crystal & case & theory & remark & CTL (+4/+2) relative to the m-HfO2 VBM [eV] \\
\hline
near-interfacial V_O defect containing 2 added H atoms, m-HfO2(001) on a-SiO2 & 2.0 Å from interface 1 on the amorphous SiO2 side & r2SCAN & one site in one model; the passivant doesn't stay bonded at the defect; the same calculation in HSE06 missed its lab check & 1.65 \\